Simulation summary

At the DFT (PBE) level, the (010) surface of WVO₄ (No. 65) (10.3 Å film) shows a surface energy σ of 0.76 J m-2.